DFT results

We ran DFT (PBEsol) on Mg₃BN₃ (P4/mmm, tetragonal) (P4/mmm symmetry prior to optimization) (remark: doubtful) and found that its lattice thermal conductivity along the c axis at 300 K is 10.97 W/(m K).